Computed values

CaPdAl6 (space group P4/mmm), -1.6% biaxial strain in the (001) plane
functional: MACE-MPA-0 (machine-learned potential)
strain energy: 3.147 meV per atom
average in-plane stress (tensile positive): -1.631 GPa

ordered Ta0.75Nb0.25As0.25Sb0.75 (space group Cm)
functional: PET-OMAD-S (machine-learned potential)
wavenumber of the lowest-lying optical phonon at the Brillouin zone centre (negative if imaginary): 80.06 cm^-1

ordered BeTe0.5S0.5 (space group P2/m)
functional: rVV10
directional harmonic mean hole mass ⟨1/mh*⟩⁻¹: 0.391 m₀
Hill-averaged shear modulus GH: 19.11 GPa
Hill-averaged Young's modulus: 48.35 GPa
highest phonon frequency at q = 0 for the cell used in the calculation: 577.1 cm^-1
mixing energy relative to BeTe and BeS in the R-3m structure: 38.94 meV per atom
Voigt-Reuss-Hill Poisson ratio ν_VRH: 0.265

WAs2 (space group C2/m), +1% biaxial strain in the (001) plane
functional: r²SCAN
density of states within about 0.2 eV of the Fermi energy: 0.392 states/eV per atom
strain energy: 3.126 meV per atom
average in-plane stress (tensile positive): 2.722 GPa

CaMgNb2B8 (space group Immm)
functional: PET-OMat-S (machine-learned potential)
volume: 10.1 Å3/atom

AlGa3Se4F4 (space group P3m1), on the lattice of AlGa3S4F4
functional: rVV10
mean nearest-neighbour distance: 1.975 Å
average distance from the Se site to its 3 nearest neighbors: 2.399 Å

Sr2BiI (space group R-3m)
functional: HSE
calculated minimum direct band gap: 1.573 eV
directional harmonic mean hole mass ⟨1/mh*⟩⁻¹: 0.415 m₀

ordered Ga0.625In0.375N (space group P3m1)
functional: GGA-PBEsol
volume: 12.9 Å3/atom

Cs4InF5 (space group I4)
functional: r2SCAN-L
formation energy per atom: -2.56 eV atom⁻¹

CaLaPt2Zn2 (space group P-3m1)
functional: GGA-PBEsol
volume: 20.7 Å3/atom

shirokshinite (K0.5Na0.5MgSi2O5F), ε_[100] = -1.5%, uniaxial
functional: GGA-PBEsol
static relative permittivity: 7.1

LiThNS (space group R-3m), fixed LiThNSe cell
functional: optPBE-vdW
calculated minimum direct band gap: 2.068 eV